Crystal	Space group	System	Theory	Remark	Result	expt.
Bi₂Te₃	R3̄m	two-dimensional structure, 2 layers	PBE+D3	-	theoretical smallest direct gap 0.577 eV	bulk Bi2Te3 (R-3m): smallest direct gap = 0.18 eV
InS₂Ta	P3m1	O replacing S (O_S), 1 in 18	GGA-PBEsol	-	density of states within about 0.4 eV of the Fermi level 0.354 states/eV per atom	-
MoO₉ReW	P3m1	-	MACE-MPA-0 (machine-learned potential)	doubtful: the cell and its end members may not have kept one structure	energy of mixing from ReW2O9 and ReMo2O9 in the P-3m1 structure -4.255 meV/atom	-
AlGa₂InS₆	R3	-	LDA	-	volume 18.3 Å³ per atom	-
S₂SeSn₂Te	P1	neutral missing Te atom (v_Te) (site 1 of 2), 24-atom cell	rVV10	-	density of states within about 0.4 eV of the Fermi level 0.273 states/eV per atom	-
γ-AlLiO₂	-	neutral missing Al atom (v_Al), 32-atom cell	PBEsol+D3(BJ)	-	net spin moment of the cell 3 μB; largest spin moment on one atom 0.370 μB	-
(112̄0) ordered FeTe₀.₅Se₀.₅ surface	R3̄m	3.6 Å film	RPBE	doubtful	density of states within about 0.2 eV of the Fermi level 0.937 states/eV per atom	-
Ga₆SSe₃Te₂	P321	-	revPBE+D3(BJ)	doubtful: it includes the strain energy of another functional's geometry	energy of mixing from Ga2TeSe and Ga2SSe in the P-6m2 structure -6.542 meV/atom	-